Simulation summary

- Ni3AsS (Pmc21): optB88-vdW (remark: doubtful: it includes the strain energy of another functional's geometry) E_f -0.3 eV atom⁻¹
- B7N4P3 (Imm2): SevenNet-l3i5+D3(BJ) (machine-learned potential) (remark: doubtful: it relaxed to a cell whose proportions differ from the given one's by over 8%) E_f -0.6 eV atom⁻¹
- Zr2TiPdTe8 (Pm), freestanding sheet, 1 monolayer: r2SCAN+rVV10 E_f -0.7 eV atom⁻¹
- PdTl2F6 (P-3m1): SevenNet-l3i5 (machine-learned potential) E_f -1.7 eV atom⁻¹
- ZrMoSe4 (Cm): r2SCAN+D3(BJ) E_f -1.0 eV atom⁻¹
- MgVI4 (P2/m), sheet, 1 layer: LDA (remark: doubtful: it includes the strain energy of another functional's geometry) E_f -1.0 eV atom⁻¹
- MoPd2 (Cmcm): r²SCAN E_f -0.1 eV atom⁻¹
- Ti2MoCu (Fm-3m): LDA (remark: doubtful: it includes the strain energy of another functional's geometry) E_f -0.1 eV atom⁻¹
- Ti10TaNb (C2/m): PBEsol (remark: doubtful: it relaxed to a cell whose proportions differ from the given one's by over 8%) E_f 0.1 eV atom⁻¹
- NbWNi2Ge2 (Pmn2_1): LDA (remark: doubtful: it includes the strain energy of another functional's geometry) E_f -0.4 eV atom⁻¹
- PtCuAl6 (Pmmm): r²SCAN E_f -0.3 eV atom⁻¹
- MgGa (Cmcm): PET-MAD-S 1.6 (machine-learned potential) E_f -0.2 eV atom⁻¹ [measured: MgGa (I41/a): formation enthalpy = -26 kJ/mol (referred to solid Mg and solid Ga)]
- Pt2B (P6_3/mmc): r²SCAN E_f -0.2 eV atom⁻¹
- CaPbCu2As2F2 (Imma): r2SCAN+SOC (remark: doubtful: it includes the strain energy of another functional's geometry) E_f -1.4 eV atom⁻¹
- Pb5SnTe6 (C2/m): r²SCAN E_f -0.5 eV atom⁻¹
- Ba3Zn2Ge4 (C2/m): r2SCAN+rVV10 E_f -0.6 eV atom⁻¹
- trirutile zinc tantalate: r2SCAN+D3(BJ)-ATM E_f -2.8 eV atom⁻¹
- Ag3PO4 (silver orthophosphate) (R3c): r²SCAN E_f -1.3 eV atom⁻¹ [measured: Ag3PO4 (P-43n): formation enthalpy = -988.31 kJ/mol]
- K2CdGeO4 (I-4): PBEsol E_f -1.6 eV atom⁻¹
- SrYSb (I4/mmm): HSE06 (remark: doubtful: it includes the strain energy of another functional's geometry) E_f -1.0 eV atom⁻¹
- MnNi4Si2Ge4 (I-42m): r2SCAN+rVV10 (remark: doubtful: it includes the strain energy of another functional's geometry) E_f -0.1 eV atom⁻¹
- MnCo3Ni4Al8 (I4/mmm): PBEsol E_f -0.6 eV atom⁻¹
- BeSiP2 (Pmn2_1): HSE06 E_f -0.4 eV atom⁻¹
- Ag4Hg2Sn2Se3S5 (P1): MS-PBEl (remark: doubtful: it includes the strain energy of another functional's geometry) E_f -0.2 eV atom⁻¹